Calculated properties

* amorphous InGaZnO_x (In/Ga/Zn molar ratio 2/1/3), In atom (neighbours O at 2.11, 2.18, 2.23, 2.23, 2.27 and 2.27 Å; nearest metal In at 3.15 Å; 4.1 Å from the defect) at an O vacancy (charge +1; the missing O was bonded to 2 In, 1 Ga and 1 Zn; nearest metals Ga at 1.8 Å, In at 2.3 Å, In at 2.4 Å, Zn at 2.5 Å and Ga at 3.2 Å): HSE06 on r²SCAN geometries (remark: a learned potential made the glass; it may ionize in a larger cell; this form is never the stable one in HSE06) integrated s spin density within the atom's PAW sphere 0.006 electrons, p-orbital spin population in the atom's PAW sphere 0.000 electrons, l = 2 spin population in the atom's PAW augmentation sphere 0.000 electrons
* In2O3 in the amorphous state, In atom (neighbours O at 2.10, 2.14, 2.20, 2.21 and 2.32 Å; nearest metal In at 3.25 Å; 4.85 Å from the defect) at an O vacancy (charge +1; the missing O was bonded to 4 In; nearest metals In at 1.9 Å, In at 2.2 Å, In at 2.2 Å, In at 2.7 Å and In at 4.0 Å): HSE06 on r²SCAN geometries (remark: a learned potential made the glass; it may ionize in a larger cell; this form is never the stable one in HSE06) integrated s spin density within the atom's PAW sphere 0.003 electrons, p-orbital spin population in the atom's PAW sphere 0.002 electrons, l = 2 spin population in the atom's PAW augmentation sphere 0.001 electrons
* amorphous In-Ga-Zn oxide (In:Ga:Zn = 1:3:2), O atom (neighbours Ga at 1.84 Å (which has 4 O), In at 2.10 Å (5 O), Zn at 2.13 Å (4 O); 2.56 Å from the defect) at interstitial H (charge 0; as H on metal; nearest metals Zn at 1.9 Å, Zn at 2.5 Å, Ga at 2.5 Å, Zn at 2.7 Å and Ga at 3.0 Å): HSE06 on r²SCAN geometries (remark: a learned potential made the glass; the structure isn't a minimum in HSE06; this form is never the stable one in HSE06) integrated s spin density within the atom's PAW sphere 0.004 electrons, p-orbital spin population in the atom's PAW sphere 0.058 electrons
* Ga2O3 in the amorphous state, O atom (neighbours Ga at 1.83 Å (which has 4 O), Ga at 1.93 Å (5 O), Ga at 1.96 Å (4 O); 1.99 Å from the defect) at an O vacancy (charge +1; the missing O was bonded to 3 Ga; nearest metals Ga at 1.6 Å, Ga at 1.9 Å, Ga at 2.3 Å, Ga at 3.0 Å and Ga at 3.7 Å): DFT-r2SCAN (remark: a learned potential made the glass; this form is never the stable one in HSE06) integrated s spin density within the atom's PAW sphere 0.007 electrons, p-orbital spin population in the atom's PAW sphere 0.049 electrons
* amorphous InGaZnO4 with a low mass density of 4.75 g cm⁻³, In atom (neighbours O at 2.07, 2.16, 2.16, 2.25 and 2.25 Å; nearest metal Ga at 2.97 Å; 2.15 Å from the defect) at an O vacancy (charge +1; the missing O was bonded to 3 In; nearest metals In at 1.8 Å, In at 2.0 Å, In at 2.2 Å, Zn at 3.2 Å and Zn at 3.4 Å): DFT-r2SCAN (remark: a learned potential made the glass; this form is never the stable one in HSE06) integrated s spin density within the atom's PAW sphere 0.005 electrons, p-orbital spin population in the atom's PAW sphere 0.003 electrons, l = 2 spin population in the atom's PAW augmentation sphere 0.004 electrons
* amorphous InGaO_x (In/Ga = 2/1), Ga atom (neighbours O at 1.84, 1.85, 1.90 and 2.00 Å; nearest metal In at 3.03 Å; 1.97 Å from the defect) at an O vacancy (charge +1; the missing O was bonded to 1 In and 2 Ga; nearest metals Ga at 2.0 Å, In at 2.1 Å, Ga at 2.6 Å, Ga at 2.9 Å and In at 3.6 Å): LAK on r²SCAN geometries (remark: a learned potential made the glass; the structure isn't a minimum in HSE06; it may ionize in a larger cell; this form is never the stable one in HSE06) integrated s spin density within the atom's PAW sphere 0.028 electrons, p-orbital spin population in the atom's PAW sphere 0.024 electrons, l = 2 spin population in the atom's PAW augmentation sphere 0.010 electrons
* amorphous InZnO_x (In/Zn = 1/5), Zn atom (neighbours O at 1.87, 1.92 and 2.00 Å; nearest metal In at 2.81 Å; 2.88 Å from the defect) at an O vacancy holding one H (charge 0; as H on metal; the missing O was bonded to 2 In and 1 Zn; nearest metals In at 2.3 Å, Zn at 2.5 Å, Zn at 2.6 Å, In at 2.7 Å and In at 2.8 Å): HSE06 on r²SCAN geometries (remark: a learned potential made the glass; the structure isn't a minimum in HSE06; this form is never the stable one in HSE06) integrated s spin density within the atom's PAW sphere 0.033 electrons, p-orbital spin population in the atom's PAW sphere 0.053 electrons, l = 2 spin population in the atom's PAW augmentation sphere 0.014 electrons
* amorphous InGaZnO_x (In/Ga/Zn molar ratio 1/4/1), Ga atom (neighbours O at 1.78, 1.81 and 1.87 Å; nearest metal Ga at 2.90 Å; 1.55 Å from the defect) at an O vacancy (charge +1; the missing O was bonded to 1 In and 2 Ga; nearest metals Ga at 1.5 Å, Ga at 1.8 Å, In at 2.2 Å, Ga at 3.4 Å and In at 3.4 Å): LAK on r²SCAN geometries (remark: a learned potential made the glass; this form is never the stable one in HSE06) integrated s spin density within the atom's PAW sphere 0.041 electrons, p-orbital spin population in the atom's PAW sphere 0.070 electrons, l = 2 spin population in the atom's PAW augmentation sphere 0.018 electrons
* amorphous InGaZnO_x (In/Ga/Zn molar ratio 2/1/2), H atom (neighbours Ga at 1.66 Å (which has 3 O), Zn at 1.68 Å (3 O); nearest O at 2.79 and 2.80 Å) at an O vacancy holding one H (charge 0; as H on metal; the missing O was bonded to 1 In, 1 Ga and 1 Zn; nearest metals Ga at 1.8 Å, Zn at 1.9 Å, In at 2.7 Å, Zn at 3.0 Å and Zn at 3.3 Å): LAK on r²SCAN geometries (remark: a learned potential made the glass; it may ionize in a larger cell; this form is never the stable one in HSE06) integrated s spin density within the atom's PAW sphere 0.006 electrons
* amorphous InGaZnO_x (In/Ga/Zn molar ratio 2/3/1), O atom (neighbours Ga at 1.85 Å (which has 4 O), Ga at 1.88 Å (3 O), In at 2.12 Å (5 O); 3.18 Å from the defect) at an O vacancy (charge +1; the missing O was bonded to 2 Ga and 1 Zn; nearest metals Ga at 1.8 Å, Zn at 2.1 Å, Ga at 2.2 Å, Zn at 2.8 Å and Ga at 3.2 Å): LAK on r²SCAN geometries (remark: a learned potential made the glass; it may ionize in a larger cell; this form is never the stable one in HSE06) integrated s spin density within the atom's PAW sphere 0.010 electrons, p-orbital spin population in the atom's PAW sphere 0.044 electrons
* amorphous InGaZnO_x (In/Ga/Zn molar ratio 3/1/2), Ga atom (neighbours O at 1.78, 1.86 and 1.88 Å; nearest metal Zn at 2.68 Å; 1.92 Å from the defect) with the most spin in its sphere at an O vacancy (charge +1; the missing O was bonded to 1 In, 1 Ga and 2 Zn; nearest metals Ga at 1.9 Å, Zn at 2.0 Å, Zn at 2.4 Å, In at 2.6 Å and In at 3.4 Å): HSE06 on r²SCAN geometries (remark: a learned potential made the glass; this form is never the stable one in HSE06) integrated s spin density within the atom's PAW sphere 0.051 electrons, p-orbital spin population in the atom's PAW sphere 0.079 electrons, l = 2 spin population in the atom's PAW augmentation sphere 0.022 electrons
* amorphous GaZnO_x (Ga/Zn = 1/1), O atom (neighbours Ga at 1.85 Å (which has 4 O), Zn at 1.93 Å (3 O), Zn at 2.07 Å (4 O), Zn at 2.14 Å (4 O); 2.88 Å from the defect) at interstitial H (charge 0; as H on metal; nearest metals Zn at 1.7 Å, Zn at 1.9 Å, Ga at 3.1 Å, Zn at 3.4 Å and Ga at 3.6 Å): HSE06 on r²SCAN geometries (remark: a learned potential made the glass; the structure isn't a minimum in HSE06; this form is never the stable one in HSE06) integrated s spin density within the atom's PAW sphere 0.002 electrons, p-orbital spin population in the atom's PAW sphere 0.046 electrons